Computed values

formula	symmetry	case	method	remark	result	observed
ordered In0.25Ga0.75P0.5Sb0.5	P3m1	+1.5% (0001) biaxial strain	optB88-vdW	-	density of states within about 0.2 eV of the Fermi level 0.051 states/eV per atom	-
C3Sc2Ti4	C2/m	with the lattice vectors of Zr4Sc2C3	optPBE-vdW	-	density of states within about 0.2 eV of the Fermi level 0.845 states/eV per atom	-
CmCo2	Fd-3m	-	DFT-r2SCAN	not the ground state	density of states within about 0.2 eV of the Fermi level 1.111 states/eV per atom; spin polarisation near the Fermi level -75.66 %; elastic constant C11 54.40 GPa; elastic constant C12 146.9 GPa; elastic constant C44 -41.94 GPa; largest spin moment on one atom 6.473 μB	-
ordered InP0.2Sb0.8	R3m	+1.5% (0001) biaxial strain	DFT (LDA)	-	density of states within about 0.2 eV of the Fermi level 0.064 states/eV per atom	-
L12 MnNi3	-	+2% [110] uniaxial strain	rVV10+SOC	-	density of states within about 0.2 eV of the Fermi level 1.055 states/eV per atom; largest spin moment on one atom 3.136 μB; largest orbital moment on one atom, in size 0.028 μB	unstrained MnNi3 (Pm-3m): ordered moment = 3.15 μB (for Mn, atomically ordered alloy, approximate value)
MgZr3	Cmcm	-	DFT-HSE06	-	density of states within about 0.2 eV of the Fermi level 0.731 states/eV per atom	-
Au2Cu3In	P-6m2	with the lattice vectors of Au2Ag3In	DFT-PBEsol	doubtful: a control may not isolate what it is meant to, or may not be quite as described	density of states within about 0.2 eV of the Fermi level 0.314 states/eV per atom; Drude plasma energy (mean over directions) 6.969 eV; Drude plasma energy (in the basal plane) 7.392 eV; Drude plasma energy (along c) 6.035 eV; resistivity times mean free path, ρλ (mean over directions) 10.35 10⁻¹⁶ Ω m²; resistivity times mean free path, ρλ (in the basal plane) 9.088 10⁻¹⁶ Ω m²	-
AlNiP	P4/nmm	-	SCAN	-	density of states within about 0.2 eV of the Fermi level 0.103 states/eV per atom	-
Cu4RuTi	F-43m	with the lattice vectors of TiAgCu4	r2SCAN+rVV10	-	density of states within about 0.2 eV of the Fermi level 1.031 states/eV per atom	-
InPd3	Pm-3m	-	SCAN	-	density of states within about 0.2 eV of the Fermi level 0.766 states/eV per atom; mean Fermi velocity 3.731 10⁵ m/s	-
AlMoNb4	P4/mmm	-	OFR2	-	density of states within about 0.2 eV of the Fermi level 0.581 states/eV per atom	-
Ag3Al5	Fmm2	-	TM	doubtful	density of states within about 0.2 eV of the Fermi level 0.361 states/eV per atom	-
SrCa3Zn2	P4mm	-	DFT-HSE06	-	density of states within about 0.2 eV of the Fermi level 0.656 states/eV per atom; shear modulus (Hill average) 15.29 GPa; Young's modulus (Hill average) 37.41 GPa; elastic constant C11 41.81 GPa; elastic constant C12 11.86 GPa; elastic constant C13 15.83 GPa	-
CoNi3S4	P-43m	-	r2SCAN+rVV10	-	density of states within about 0.2 eV of the Fermi level 0.582 states/eV per atom; spin polarisation near the Fermi level 53.19 %; largest spin moment on one atom 1.456 μB	-
ScAgCuSi	F-43m	on the lattice of ScAgCuAl	HSEsol	-	density of states within about 0.2 eV of the Fermi level 0.256 states/eV per atom; mean Fermi velocity 8.740 10⁵ m/s	-
white tin (tin)	-	+1.6% biaxial (100) strain at constant perpendicular cell length	DFT-r2SCAN	-	density of states within about 0.2 eV of the Fermi level 0.461 states/eV per atom; mean Fermi velocity 12.82 10⁵ m/s; energy relative to the unstrained cell 5.130 meV/atom; mean in-plane stress, positive in tension 1.820 GPa	-
Rh3Sb	I4/mmm	-	WC	-	density of states within about 0.2 eV of the Fermi level 1.430 states/eV per atom; mean Fermi velocity 2.299 10⁵ m/s	-
CoFe2Zn	P4mm	-	PBEsol+SOC	-	density of states within about 0.2 eV of the Fermi level 0.837 states/eV per atom; largest spin moment on one atom 2.556 μB; largest orbital moment on one atom, in size 0.075 μB	-
Pt2Ti	I4/mmm	with the lattice vectors of HfPt2	HISS	-	density of states within about 0.2 eV of the Fermi level 0.345 states/eV per atom; mean Fermi velocity 4.121 10⁵ m/s	-
AgNiPtZn	I-4m2	with the lattice vectors of MgPtNiZn	v2-sregTM	-	density of states within about 0.2 eV of the Fermi level 0.496 states/eV per atom; mean Fermi velocity 5.520 10⁵ m/s; largest spin moment on one atom 0.000 μB	-
Ba2In3Mg	Cm	-0.75% (001) biaxial strain	HISS	-	density of states within about 0.2 eV of the Fermi level 0.395 states/eV per atom; energy relative to the unstrained cell 0.885 meV/atom; mean in-plane stress, positive in tension -0.594 GPa	-
VP2	C2/m	+1.6% uniaxial strain along [001], other dimensions held	r2SCAN+D3(BJ)	-	density of states within about 0.2 eV of the Fermi level 0.148 states/eV per atom; energy relative to the unstrained cell 3.854 meV/atom; uniaxial stress, positive in tension 5.615 GPa	-
Ni3C (nickel carbide)	R-3c	+2.4% biaxial (0001) strain at constant perpendicular cell length	DFT-HSE06	-	density of states within about 0.2 eV of the Fermi level 0.366 states/eV per atom; energy relative to the unstrained cell 14.06 meV/atom; mean in-plane stress, positive in tension 9.120 GPa	-
In7Sn2	P-31m	-	r2SCAN+SOC	doubtful	density of states within about 0.2 eV of the Fermi level 0.442 states/eV per atom	-
Zr3PtNi2Zn3	P-62m	-	AM05	-	density of states within about 0.2 eV of the Fermi level 0.697 states/eV per atom	-
In3Ir2Mg3Rh	P-62m	-	DFT-r2SCAN	-	density of states within about 0.2 eV of the Fermi level 0.439 states/eV per atom	-
L21 HfPd2Sn	-	+0.8% (001) biaxial strain	DFT-PBEsol	-	density of states within about 0.2 eV of the Fermi level 0.401 states/eV per atom; mean Fermi velocity 5.224 10⁵ m/s; energy relative to the unstrained cell -0.316 meV/atom; mean in-plane stress, positive in tension -0.289 GPa	-
Ir3Ru	P-6m2	-	BEEF-vdW	-	density of states within about 0.2 eV of the Fermi level 1.178 states/eV per atom; mean Fermi velocity 4.644 10⁵ m/s	-
MnP-type tungsten phosphide	-	-2% (010) biaxial strain	r2SCAN-L	-	density of states within about 0.2 eV of the Fermi level 0.406 states/eV per atom; energy relative to the unstrained cell 17.42 meV/atom; mean in-plane stress, positive in tension -9.200 GPa	-
MgCuO2	Cmme	+3% uniaxial strain along [010]	DFT-HSE06	-	density of states within about 0.2 eV of the Fermi level 0.178 states/eV per atom; energy relative to the unstrained cell 6.101 meV/atom; uniaxial stress, positive in tension 6.305 GPa	-
CaNi2Zr2	I4/mmm	with the lattice vectors of CaZr2Ir2	r2SCAN+rVV10	-	density of states within about 0.2 eV of the Fermi level 0.707 states/eV per atom	-
CrMo8W	P-1	-	rev-vdW-DF2	-	density of states within about 0.2 eV of the Fermi level 0.671 states/eV per atom	-